Calculated properties

Formula & Symmetry & Case & Theory & Result \\
\hline
hexagonal lanthanum palladium antimonide LaPdSb (0001) & P6$_3$/mmc & a half layer of La termination above PdSb & r²SCAN+rVV10 & perpendicular relaxation of the outermost lanthanum atoms away from the slab's central plane -0.41 Å \\
orthorhombic LaAu intermetallic & Pnma & (001) surface, LaAu termination above LaAu & r2SCAN & perpendicular relaxation of the outermost gold atoms away from the slab's central plane -0.25 Å; perpendicular relaxation of the outermost lanthanum atoms away from the slab's central plane -0.09 Å \\
tetragonal barium zirconium oxide Ba$_3$Zr$_2$O$_7$ (001) & I4/mmm & O termination above Ba & r2SCAN & perpendicular relaxation of the outermost oxygen atoms away from the slab's central plane -0.03 Å \\
Ba2SrAs4 & Fdd2 & (100) surface, ending in As over As and Ba2Sr & r²SCAN+rVV10 & perpendicular relaxation of the outermost arsenic atoms away from the slab's central plane -2.19 Å \\
trigonal samarium hydride SmH$_3$ (10-10) & P-3c1 & H termination above SmH$_2$ & r2SCAN & perpendicular relaxation of the outermost hydrogen atoms away from the slab's central plane -0.33 Å \\
CaV2O6 & C2/m & (20-1) surface, ending in O over V & r2SCAN & perpendicular relaxation of the outermost oxygen atoms away from the slab's central plane -0.06 Å \\
orthorhombic strontium rhodium tantalum oxide Sr$_4$RhTaO$_8$ (110) & Cmmm & a half layer of Rh termination above Sr & r2SCAN & perpendicular relaxation of the outermost rhodium atoms away from the slab's central plane -0.42 Å \\
orthorhombic Sb$_3$AsS$_6$ (010) & Pmc2$_1$ & S termination above As, S, S and Sb & r²SCAN+rVV10 & perpendicular relaxation of the outermost sulfur atoms away from the slab's central plane 0.17 Å \\
tetragonal barium gadolinium palladium oxide BaGd$_2$PdO$_5$ (100) & P4/mbm & Gd termination above 2 O & r2SCAN & perpendicular relaxation of the outermost gadolinium atoms away from the slab's central plane -0.27 Å \\
SrInSn & P63/mmc & (10-14) surface, ending in In over Sn, Sn, In and 4 Sr & r2SCAN & perpendicular relaxation of the outermost indium atoms away from the slab's central plane -0.48 Å \\
tetragonal Ti$_3$Mn$_2$In intermetallic & P4/mmm & (101) surface, a half layer of TiIn termination above Ti & r2SCAN & perpendicular relaxation of the outermost titanium atoms away from the slab's central plane -0.36 Å; perpendicular relaxation of the outermost indium atoms away from the slab's central plane -0.47 Å \\
monoclinic Rb$_2$C$_6$O$_4$Br$_2$·2H$_2$O (011) & P2$_1$/c & H termination above Rb & r²SCAN+rVV10 & perpendicular relaxation of the outermost hydrogen atoms away from the slab's central plane -0.03 Å \\
Li2U3O7(PO4)2 & I41/amd & (001) surface, ending in UO2 over 2 O & r2SCAN & perpendicular relaxation of the outermost uranium atoms away from the slab's central plane -0.06 Å; perpendicular relaxation of the outermost oxygen atoms away from the slab's central plane 0.06 Å \\
monoclinic lithium aluminum chloride LiAlCl$_4$ (010) & P2$_1$/c & 2 Cl (out of AlCl$_3$) termination above AlCl (out of AlCl$_3$) and Cl & r2SCAN & perpendicular relaxation of the outermost chlorine atoms away from the slab's central plane 0.01 Å \\
monoclinic KMnHP$_3$O$_{10}$ (10-1) & C2/c & O (out of PO) termination above P (out of PO) and 2 O & r²SCAN+U & perpendicular relaxation of the outermost oxygen atoms away from the slab's central plane -0.31 Å \\
orthorhombic BaFe$_3$(PO$_4$)$_3$ (010) & Imma & a half layer of O termination above a half layer of BaPO$_2$, a half layer of O and FeO$_2$ & r²SCAN+U & perpendicular relaxation of the outermost oxygen atoms away from the slab's central plane -0.20 Å \\